Computed values

amorphous In-Ga-O with In:Ga = 1:1, In atom (bonded to 5 O; 3.10 Å from the defect) at an O vacancy holding one H (charge -1; as H on metal; the missing O was bonded to 3 In and 1 Ga; nearest metals Ga at 1.9 Å, In at 2.4 Å, In at 2.6 Å, In at 2.7 Å and In at 3.1 Å) by LAK on r2SCAN geometries (remark: such values missed their lab check, which had only other elements; a learned potential made the glass; it may ionize in a larger cell; metals trap two of the electrons, and in HSE06 such forms are almost never as stable as charge +1; includes a lasting rearrangement of the glass) → quadrupole coupling C_Q of ¹¹⁵In 285 MHz
amorphous In-Zn-O with In:Zn = 2:1, In atom (bonded to 5 O; 3.88 Å from the defect) at an O vacancy holding two H (charge +2; as one H on metal and a hydroxyl; the missing O was bonded to 4 In; nearest metals In at 1.9 Å, In at 2.0 Å, In at 2.4 Å, In at 2.6 Å and In at 3.3 Å) by LAK on r2SCAN geometries (remark: such values missed their lab check, which had only other elements; a learned potential made the glass; includes a lasting rearrangement of the glass) → quadrupole coupling C_Q of ¹¹⁵In 315 MHz
amorphous In-Ga-Zn-O (In:Ga:Zn = 2:1:3), In atom (bonded to 5 O; to 6 O without the defect; 2.20 Å from the defect) at an O vacancy holding one H (charge -1; as H on metal; the missing O was bonded to 2 In, 1 Ga and 1 Zn; nearest metals In at 1.8 Å, In at 2.2 Å, Ga at 2.4 Å, Zn at 2.8 Å and Zn at 3.4 Å) by LAK on r2SCAN geometries (remark: such values missed their lab check, which had only other elements; a learned potential made the glass; it may ionize in a larger cell; metals trap two of the electrons, and in HSE06 such forms are almost never as stable as charge +1; includes a lasting rearrangement of the glass) → quadrupole coupling C_Q of ¹¹⁵In 229 MHz
amorphous In-Ga-Zn oxide (In:Ga:Zn = 4:1:1), In atom (bonded to 6 O at 2.07 to 2.27 Å), defect-free, quenched sample 7 by LAK on r2SCAN geometries (remark: such values missed their lab check, which had only other elements; a learned potential made the glass) → quadrupole coupling C_Q of ¹¹⁵In -224 MHz
amorphous In-Ga oxide (In:Ga = 2:1), In atom (bonded to 5 O at 2.06 to 2.42 Å), defect-free, quenched sample 5 by r2SCAN with semicore states (remark: such values missed their lab check, which had only other elements; a learned potential made the glass) → quadrupole coupling C_Q of ¹¹⁵In 282 MHz
amorphous In-Ga-Zn-O (In:Ga:Zn = 3:2:1), In atom (bonded to 6 O at 2.08 to 2.53 Å), defect-free, quenched sample 7 by r2SCAN with semicore states (remark: such values missed their lab check, which had only other elements; a learned potential made the glass) → quadrupole coupling C_Q of ¹¹⁵In 250 MHz
glassy In2O3, In atom (bonded to 6 O at 2.06 to 2.25 Å), defect-free, quenched sample 6 by LAK on r2SCAN geometries (remark: such values missed their lab check, which had only other elements; a learned potential made the glass) → quadrupole coupling C_Q of ¹¹⁵In -121 MHz
amorphous In-Zn oxide (In:Zn = 5:1), In atom (bonded to 6 O at 2.18 to 2.29 Å), defect-free, quenched sample 4 by LAK on r2SCAN geometries (remark: such values missed their lab check, which had only other elements; a learned potential made the glass) → quadrupole coupling C_Q of ¹¹⁵In -102 MHz
amorphous In-Ga-Zn-O (In:Ga:Zn = 3:1:1), In atom (bonded to 5 O and 1 H; to 5 O without the defect; 1.87 Å from the defect) at interstitial H (charge -1; as H on metal; nearest metals Zn at 1.6 Å, In at 1.9 Å, In at 2.3 Å, Zn at 3.0 Å and Zn at 3.5 Å) by DFT-r2SCAN (remark: such values missed their lab check, which had only other elements; a learned potential made the glass; usually not the lowest form at this charge) → quadrupole coupling C_Q of ¹¹⁵In -112 MHz, field-gradient asymmetry η 0.83
amorphous In-Ga oxide (In:Ga = 3:1), In atom (bonded to 6 O; 3.07 Å from the defect) at interstitial H (charge +1; as a hydroxyl; nearest metals In at 2.5 Å, In at 2.7 Å, In at 2.9 Å, In at 3.0 Å and In at 3.1 Å) by DFT-r2SCAN (remark: such values missed their lab check, which had only other elements; a learned potential made the glass) → quadrupole coupling C_Q of ¹¹⁵In 135 MHz, field-gradient asymmetry η 0.56
amorphous In-Ga-Zn-O (In:Ga:Zn = 10:1:1), In atom (bonded to 6 O at 2.11 to 2.33 Å), defect-free, quenched sample 7 by LAK on r2SCAN geometries (remark: such values missed their lab check, which had only other elements; a learned potential made the glass) → quadrupole coupling C_Q of ¹¹⁵In 59 MHz
amorphous In-Zn-O with In:Zn = 1:1, In atom (bonded to 6 O; 3.44 Å from the defect) at interstitial H (charge +1; as a hydroxyl; nearest metals Zn at 2.5 Å, Zn at 2.5 Å, In at 2.6 Å, Zn at 2.9 Å and Zn at 2.9 Å) by DFT-r2SCAN (remark: such values missed their lab check, which had only other elements; a learned potential made the glass) → quadrupole coupling C_Q of ¹¹⁵In -181 MHz, field-gradient asymmetry η 0.62
a-InGaZnO4 obtained at a quenching rate of 3 K ps⁻¹, In atom (bonded to 5 O; 3.74 Å from the defect) at an O vacancy holding one H (charge +1; as H on metal; the missing O was bonded to 1 In, 1 Ga and 1 Zn; nearest metals Zn at 1.8 Å, In at 2.0 Å, Ga at 2.5 Å, Ga at 3.3 Å and In at 3.7 Å) by LAK on r2SCAN geometries (remark: such values missed their lab check, which had only other elements; a learned potential made the glass) → quadrupole coupling C_Q of ¹¹⁵In 114 MHz
amorphous In-Ga-Zn-O (In:Ga:Zn = 5:1:3), In atom (bonded to 5 O; 2.56 Å from the defect) at interstitial H (charge +1; as a hydroxyl; nearest metals In at 2.5 Å, In at 2.6 Å, Zn at 2.6 Å, In at 2.7 Å and Zn at 2.7 Å) by LAK on r2SCAN geometries (remark: such values missed their lab check, which had only other elements; a learned potential made the glass) → quadrupole coupling C_Q of ¹¹⁵In 239 MHz
amorphous In-Ga-Zn-O (In:Ga:Zn = 1:1:2), In atom (bonded to 6 O; 3.69 Å from the defect) at an O vacancy holding one H (charge +1; as H on metal; the missing O was bonded to 1 In, 1 Ga and 2 Zn; nearest metals Ga at 1.8 Å, Zn at 2.2 Å, In at 2.5 Å, Zn at 2.9 Å and Ga at 3.2 Å) by LAK on r2SCAN geometries (remark: such values missed their lab check, which had only other elements; a learned potential made the glass) → quadrupole coupling C_Q of ¹¹⁵In -169 MHz
amorphous In-Ga-Zn-O (In:Ga:Zn = 2:1:2), In atom (bonded to 5 O; 2.86 Å from the defect) at interstitial H (charge -1; as a hydroxyl; nearest metals Zn at 2.4 Å, In at 2.5 Å, Zn at 2.7 Å, In at 2.9 Å and In at 3.0 Å) by LAK on r2SCAN geometries (remark: such values missed their lab check, which had only other elements; a learned potential made the glass; it may ionize in a larger cell; metals trap two of the electrons, and in HSE06 such forms are almost never as stable as charge +1) → quadrupole coupling C_Q of ¹¹⁵In 135 MHz
amorphous In-Ga-O with In:Ga = 1:2, In atom (bonded to 5 O; 3.64 Å from the defect) at interstitial H (charge +1; as a hydroxyl; nearest metals Ga at 2.4 Å, Ga at 2.5 Å, In at 2.5 Å, Ga at 2.6 Å and In at 2.8 Å) by LAK on r2SCAN geometries (remark: such values missed their lab check, which had only other elements; a learned potential made the glass) → quadrupole coupling C_Q of ¹¹⁵In -97 MHz
amorphous In-Ga-O with In:Ga = 1:5, In atom (bonded to 6 O; 2.54 Å from the defect) at interstitial H (charge +1; as a hydroxyl; nearest metals Ga at 2.3 Å, Ga at 2.5 Å, In at 2.5 Å, Ga at 2.6 Å and Ga at 3.0 Å) by LAK on r2SCAN geometries (remark: such values missed their lab check, which had only other elements; a learned potential made the glass) → quadrupole coupling C_Q of ¹¹⁵In 70 MHz